DFT results

Formula & Space group & Case & Functional & Remark & Result \\
\hline
SrZn & - & (001) film, about 12 Å thick, with Cd for the outermost Zn & PBEsol & - & vacuum work function 2.92 eV \\
Sb2S3 & P21/m & 2D form, layer count 2 & LDA & - & ionisation energy 5.12 eV \\
Mo2SeTe3 & Cm & sheet, 3 layers & rVV10 & doubtful & directionally averaged hole effective mass (harmonic mean) 2.061 m_e \\
SnMoSe4 & - & chlorine replacing selenium (Cl_{Se}) (next to 2 Mo and 1 Sn) in a sheet, substituted fraction x = 1/24 & r2SCAN & - & energy of substitution -0.91 eV \\
Ti6WAl5 & Cmmm & - & PBEsol & - & density of states N(E) averaged over approximately E_F ± 0.4 eV 0.837 states/eV per atom \\
Y3Pt8Cu & Cm & - & r2SCAN & - & density of states N(E) averaged over approximately E_F ± 0.4 eV 0.531 states/eV per atom \\
MnCuGa & - & slab model of the (11-20) surface, ≈8 Å thick, Cu → Li substitution at the outermost Cu sites & HSE06 & doubtful & vacuum work function 3.81 eV \\
K3TiNb2O9 & P-3m1 & neutral missing potassium atom (V_{K}) (site 2 of 2), calculated in a cell of 30 atoms & rVV10 & - & density of states N(E) averaged over approximately E_F ± 0.4 eV 0.464 states/eV per atom \\
ordered Pb2CdO2Br1.5Cl0.5 & P1 & - & r²SCAN+rVV10 & - & atomic volume 22.5 A^3/atom \\
CaIrGa4 & Pmma & Hg substituting for Ga (next to 2 Ca, 8 Ga and 2 Ir), 1 in 16 & MACE-MPA-0 (machine-learned potential) & - & energy of substitution 0.49 eV \\
Na5MoNO4 & Cmcm & arsenic replacing nitrogen (As_{N}), substituted fraction x = 1/4 & PBEsol & - & energy of substitution 1.08 eV \\
SrSn5Te6 & C2/m & (010)-oriented surface, slab thickness = 6.7 Å & r2SCAN & - & average distance from each atom to its closest neighbor 3.109 Å; slab thickness between the outermost nuclei 4.489 Å; min. internuclear distance 3.083 Å \\
VNb2TaC4 & R-3m & nitrogen replacing carbon (N_{C}) (next to 3 Nb and 3 Ta), substituted fraction x = 1/16 & r2SCAN & - & energy of substitution -0.96 eV \\
PbCd3Se2Te2 & Cm & arsenic replacing tellurium (As_{Te}) (next to 4 Cd), substituted fraction x = 1/8 & HSE06 & doubtful: the k-mesh, or the interpolation on it, may be too coarse & calculated largest gap near E_F 1.421 eV \\
Fe4Pt & I4/m & zinc replacing platinum (Zn_{Pt}), substituted fraction x = 1/5 & BEEF-vdW & - & density of states N(E) averaged over approximately E_F ± 0.4 eV 0.713 states/eV per atom; spin polarization near E_F -47.15 %; total magnetization of the cell 54.57 Bohr magnetons; maximum local spin moment 2.693 Bohr magnetons \\
Hf6ZrTiN2 & Fm-3m & - & SevenNet-0 (machine-learned potential) & - & atomic volume 18.6 A^3/atom \\